DFT (PBEsol) gives AgCuS(010) surface (#63) (6.7 Å thick layer) an electron affinity (EA) of 4.5 eV.
DFT (PBEsol) predicts that the (100) surface of CsCuO (Cmcm) (5.9 Å film) has an electron affinity (EA) of 1.2 eV.